{"formula": "Ni4BiSn2Sb", "sg": "I4/mmm, tetragonal", "xc": "HSE06", "volume [Å³/atom]": 18.1}